(110) ordered BaHf$_{0.25}$Ti$_{0.75}$O$_{3}$ surface (No. 107), outermost layer a half layer of O, subsurface Ba$_{2}$HfTiO$_{2}$, from the bulk band edges by DFT (r2SCAN) → electron affinity χ 3.70 eV
C8H10K2N2Zn (C2/c), (010) surface, ending in 2 H over half a plane of H and 2 C by r²SCAN+rVV10 → outward displacement of the outermost H atoms relative to the slab centre 0.05 angstrom
WSeS (P-3m1), Se vacancy, site 2d at 1/3 2/3 0.44, in the growth that favours it most by r²SCAN+rVV10 with HSE06 band edges → midgap formation energy 1.83 eV
FeNb$_{4}$S$_{8}$ (No. 194), single Fe ↔ Nb site swap, charge: 0 by DFT (r2SCAN) → ΔE for site exchange of a nearby atom pair 1.65 eV
CdF$_{6}$Sn (No. 148), $\mathrm{V_{F}}$ by DD-RSH-CAM → (+1/−1) level relative to the valence band maximum 7.87 eV, (+1/−1) level's depth below the conduction band minimum 2.48 eV
ordered CdSnAs$_{0.5}$P$_{1.5}$ (No. 5), $\mathrm{Sb_{Sn}}$ by hybrid DFT (HSE06) → (+1/0) level relative to the valence band maximum 0.97 eV, (+1/0) level's depth below the conduction band minimum 0.00 eV
Ba2CoSi2O7 (C2/c) by r²SCAN+U → shortest Si–O bond length 1.61 angstrom, shortest Co–O bond length 1.97 angstrom, shortest Ba–O bond length 2.70 angstrom
La10S19 (P42/n), (001) surface, ending in 2 S over S, from the bulk band edges by hybrid DFT (HSE06) → electron affinity χ 4.55 eV
CaGe$_{4}$O$_{9}$ (No. 5), $\mathrm{Cr_{Ge}}$, direct coordinates 0.22 0.29 0.32, Wyckoff symbol 4c by r²SCAN with HSE06 band edges → number of singly occupied orbitals in the +2 charge state 0.00, number of singly occupied orbitals in the +1 charge state 1, number of singly occupied orbitals in the 0 charge state 2, number of singly occupied orbitals in the -1 charge state 3
Si$_{2}$ON$_{2}$ (disilicon dinitride oxide) (No. 36), $\mathrm{B_{O}}$, at the allowed chemical potentials that minimize its formation energy by r²SCAN with HSE06 band edges (remark: further charges may be stable) → formation energy (charge -3, Fermi level at VBM) 20.84 eV
(21$\bar{3}$4) Nb$_{3}$O$_{6}$Ti surface (No. 148), outermost layer TiO2 (out of Nb3O6Ti), subsurface NbO2 (out of Nb3O6Ti), TiNb2O4 (out of Nb3O6Ti), Nb3O4 (out of Nb3O6Ti) and Nb3O6Ti, from the bulk band edges by r²SCAN+U → E$_{vac}$ − E$_{VBM}$ 4.06 eV
double perovskite O$_{6}$SbSr$_{2}$Y, $\mathrm{Sr_{Y}}$ by r²SCAN with HSE06 band edges → no-phonon line energy for electron trapping by the defect in charge state 0 4.62 eV, reorganization energy for electron capture by the q = 0 defect 1.41 eV, mean phonon energy ħω for electron capture at q = 0 55 meV, lower bound to the Huang-Rhys S factor for electron capture at a centre in charge state 0 25.7, configuration-coordinate crossing-point barrier for electron capture by the 0 charge state 1.82 eV, peak emission energy E$_{em}$ for electron capture at charge 0 (if radiative) 3.21 eV